First-principles data

crystal; system; functional; KE(defect B)/KE(mode); KE(defect F)/KE(mode); angle of the mode eigenvector to a ⟨111⟩ axis at the defect's boron atom [degrees]
alpha-Ge; substitutional B atom adjacent to interstitial F, at the measured lattice, charge 0, Cs symmetry, local vibrational mode: the highest of 4, mainly a stretch of F-B; r²SCAN; 0.69; 0.31; 10